DFT results

PBEsol predicts that the band of the Hf-Cl stretch of Cl bonded to two Hf (mixed with the skeletal bend at Hf bonded to Cl and six O; one mode per cell) at the reacting site after the step O-H* + HfCl4 → O-HfCl3* + HCl on hydroxylated monoclinic HfO2(001) slab carrying 7.6 bridging OH groups per square nanometer (1.1 nm² supercell) (remark: the product may have lower forms) has a mean length of the stretching bonds of 2.425 Å. PBEsol ΔSCF on r2SCAN+rVV10 geometries gives a surface Ir atom (bonded to 9 Ir, and to Ru of the adsorbate; level with the adsorbate-free surface's top heavy atom) beside intact adsorbed RuO4 on bare Ir(111) surface (surface coverage 0.98 nm⁻²) (remark: its lab check passed, but had no case like this; at best metastable, as a reacted form is lower) a core-level Ir 4f7/2 binding energy (from the Fermi level, calibrated to one measured line) of 60.49 eV and a core-level Ir 4f7/2 binding-energy shift (relative to the substrate's own line) of -0.31 eV. optB88-vdW//rev-vdW-DF2 predicts that the reaction CH3CH* + O* → CH3C* + OH* on the Rh(111) surface (remark: the same calculation in rev-vdW-DF2 missed its lab check; only an estimate, as no saddle converged) has an activation barrier from the separately adsorbed reactants of 0.80 eV. r2SCAN gives an O atom (bonded to 1 In and 3 Zn; 3.00 Å from the defect) at interstitial H (charge -1; as H on metal; nearest metals Ga at 1.6 Å, Zn at 2.3 Å, Zn at 2.5 Å, In at 3.1 Å and Ga at 3.1 Å) in a-InGaZnO4 model prepared by cooling at 270 K/ps (remark: not checked against measurements; a learned potential made the glass; usually not the lowest form at this charge; without the cell's charged background, about 0.2 eV higher per unit of positive charge; with the core hole its sign may differ) an initial-state O 1s binding-energy shift (relative to its element's mean in the defect-free film) of -0.02 eV and an initial-state O 1s binding-energy shift (relative to the same atom without the defect) of -0.15 eV. rev-vdW-DF2 gives the reaction Ta(CH3O)5(g) + 2 SiH4(g) → TaSi2(s) + 5 CO(g) + 23/2 H2(g) (remark: this method missed its lab check, putting depositions too far uphill) an electronic reaction energy of 9.96 eV, a reaction free energy with each gas at 1 bar (200 °C) of -0.08 eV, a reaction free energy with each gas at 1 bar (300 °C) of -1.76 eV and a reaction free energy with each gas at 1 bar (400 °C) of -3.46 eV. PBEsol gives polar orthorhombic (Pca21) ZrO2 with Ba on 6.25% of the cation sites and compensating vacancies on 3.12% of the O sites ((001) film, in-plane biaxial strain -2%, a single quasi-random Zr30Ba2O62 configuration) (remark: not checked against measurements) a lattice constant a of 5.193 Å, a lattice constant b of 4.948 Å and a lattice constant c of 5.202 Å. r2SCAN with HSE06 band edges predicts that interstitial Ta in YAG (Y3Al5O12) (Ia-3d) (remark: a lower state may be missing; a further charge may be stable) has a highest stable charge of 5 e and a lowest stable charge of -1 e. PBE0-D3(BJ)//ωB97X-D3(BJ) predicts that gaseous Si(CF3) (name: (trifluoromethyl)silicon) (remark: this method's mean absolute error is over its lab check's limit) has an adiabatic electron affinity of 1.94 eV. r2SCAN ΔSCF on r2SCAN+rVV10 geometries gives an O atom (in ClMoO2; bonded to Mo; accepting an H bond from O; one of 2 alike) of the adsorbed product of the step O-SiMe3* + MoO2Cl2 → O-MoO2Cl* + SiMe3Cl (earlier: SiMe3(NMe2) binds at O-H and loses NMe2 as HNMe2) on hydroxylated α-cristobalite SiO2(101) (single silanols, 4.9 OH/nm²) (surface coverage 0.61 nm⁻²) (remark: not checked against measurements; the product may have lower forms) a core-level O 1s binding-energy shift (relative to O bonded to Mo in gaseous MoO2Cl2) of -1.17 eV, an initial-state part of the O 1s shift (relative to O bonded to Mo in gaseous MoO2Cl2) of -0.44 eV and a final-state (screening) part of the O 1s shift (relative to O bonded to Mo in gaseous MoO2Cl2) of -0.73 eV. PBE0-D3(BJ)//ωB97X-D3(BJ) gives gaseous tBu-dad (name: 1,4-di-tert-butyl-1,4-diazabutadiene) (remark: this method's mean absolute error is over its lab check's limit) an adiabatic electron affinity of 0.29 eV. r2SCAN gives a fluorine interstitial defect (F_{i}) in gallium nitride (charge -1, C3v symmetry, local vibrational mode: the highest of 4 found about its light atoms, mostly of atoms other than the defect's F) (remark: further local modes may be missing) a harmonic wavenumber of 814 cm-1. r2SCAN predicts that wurtzite AlN with Y on 16.7% of the cation sites ((0001) film at -1% biaxial strain, one quasi-random Al40Y8N48 cell, uniform polarization reversal through the layered hexagonal structure) (remark: not checked against measurements) has a switching barrier of 466.6 meV per formula unit and an energy of the reversed state relative to the start, with the dopants left in place of 6.2 meV per formula unit. RPBE//rev-vdW-DF2 gives the reaction cyclo[C(CHCH3)CHCH(O)CHCH]* + O* → cyclo[C(CCH3)CHCH(O)CHCH]* + OH* on Ru(10-11) (remark: a lower path, on which other bonds change too, may exist) an activation barrier from the separately adsorbed reactants of 1.48 eV. HSE06 on r2SCAN geometries predicts that an O atom (bonded to 2 In and 1 Zn; 3.81 Å from the defect) at interstitial H (charge -1; as a hydroxyl; nearest metals Ga at 2.4 Å, Zn at 2.6 Å, Ga at 2.6 Å, Ga at 2.6 Å and In at 2.9 Å) in amorphous multicomponent oxide with In, Ga and Zn cations in a mole ratio of 2:1:1 (remark: such values missed their lab check; a learned potential made the glass; the structure isn't a minimum in HSE06; metals trap two of the electrons, and in HSE06 such forms are almost never as stable as charge +1; includes a lasting rearrangement of the glass) has a quadrupole coupling C_Q of ¹⁷O of 5.40 MHz. HSE06 gives V_O near the Si2N2O/Si(001) interface (a-Si2N2O side, 1.8 Å from interface 2, site with 2 Si nearest neighbors) (remark: one site in one model) a net spin moment (charge state 0) of 0.00 μB and a shortest distance across the vacancy, Si-Si (charge state 0) of 2.49 Å. r2SCAN+rVV10//rev-vdW-DF2 gives CH2NH2* → CH2NH* + H* on the Si-terminated tetragonal MoSi2(112) surface (remark: not checked against measurements) a reaction energy (each species adsorbed separately) of -0.32 eV. r2SCAN gives an In atom (with a share of the trapped electrons; neighbours O at 2.04, 2.18, 2.19 and 2.50 Å; nearest metal Ga at 2.94 Å; 4.62 Å from the defect) at an O vacancy holding one H (charge -1; as H on metal; the missing O was bonded to 2 In and 2 Ga; nearest metals In at 2.0 Å, In at 2.3 Å, Ga at 2.3 Å, Ga at 2.3 Å and In at 2.9 Å) in amorphous multicomponent oxide with In, Ga and Zn cations in a mole ratio of 3:2:1 (remark: not checked against measurements; a learned potential made the glass; it may ionize in a larger cell; metals trap two of the electrons, and in HSE06 such forms are almost never as stable as charge +1; without the cell's charged background, about 0.2 eV higher per unit of positive charge; with the core hole its sign may differ) an initial-state In 1s binding-energy shift (relative to its element's mean in the defect-free film) of -0.10 eV and an initial-state In 1s binding-energy shift (relative to the same atom without the defect) of -0.24 eV. HSE06 predicts that an O vacancy with added F near the interface of amorphous HfO2 on amorphous InGaZnO4 (6.3 Å into the amorphous InGaZnO4 from interface 1) (remark: one site in one model; a nearby site is lower; a lower state of another sort isn't counted; a lower structure may be missing; not checked against measurements) has a passivation reaction energy (negative if exothermic) exchanging atoms with F2 molecules (Fermi level at mid-gap of amorphous InGaZnO4) of -3.15 eV and a passivation reaction energy (negative if exothermic) from HF, releasing 1/2 H2 (Fermi level at mid-gap of amorphous InGaZnO4) of -0.24 eV. r2SCAN predicts that rhenium replacing gallium (Re_{Ga}) in β-gallium oxide (C2/m) (4i site, CN = 6 (O), mean d = 2.00 Å) has a Bader charge of the Re atom (defect charge +4) of 3.12 e, a Bader charge of the Re atom (defect charge +3) of 2.88 e, a Bader charge of the Re atom (defect charge +2) of 2.61 e and a Bader charge of the Re atom (defect charge +1) of 2.29 e. harmonic transition-state theory on optB88-vdW//rev-vdW-DF2 predicts that Cl* + Si2H6* → HCl* + SiH3SiH2* on Si-terminated CoSi2(111) (remark: the same calculation in rev-vdW-DF2 missed its lab check on barriers; a bond is so stretched that an adsorbate may be little more than its pieces; DFT didn't follow the whole path) has a log10 of the backward rate constant in s⁻¹ (300 °C, per site at unit coverages) of 3.6. HSE06 gives SrHg3 (P6_3/mmc) (r²SCAN geometry) a product ρλ of resistivity and mean free path (constant mean free path, along a) of 15.6 ×10⁻¹⁶ Ω m², a product ρλ of resistivity and mean free path (constant mean free path, along c) of 12.2 ×10⁻¹⁶ Ω m² and a product ρλ of resistivity and mean free path (constant mean free path, from the conductivity's mean over directions) of 14.3 ×10⁻¹⁶ Ω m². rev-vdW-DF2 gives the band of the Ge-B stretch of BH2 bonded to two Ge (mixed with the skeletal bend at GeH bonded to B, Ge and two Si; the higher in wavenumber of 2 such; one mode per cell) at the reacting site after the step BH3(g) + H* → BH2* + H2(g) (at a surface Ge atom next to Ge) on H:Si(001)-2×1 (2.4 nm² supercell) (remark: the product may have lower forms) a mean length of the stretching bonds of 2.000 Å. r2SCAN gives wurtzite AlN co-doped with Mg (8.33% of cation sites) and Ta (4.17% of cation sites) (zero external stress, single Al42Mg4Ta2N48 SQS cell, concerted ferroelectric switching via layered hexagonal geometry) (remark: the same calculation in r2SCAN+rVV10 missed its lab check; real films switch at far lower fields) an intrinsic coercive field from the path's steepest slope (forward) of 24.8 MV/cm and an intrinsic coercive field from the path's steepest slope (backward) of 25.3 MV/cm. PBE0-D3(BJ)//ωB97X-D3(BJ) predicts that gaseous PtI⁺ (triplet, cation of: platinum monoiodide) (remark: the singlet is spin-contaminated, so the true gap is probably about twice this; the ion may have a lower form) has an electronic energy of the singlet relative to the triplet of 0.09 eV.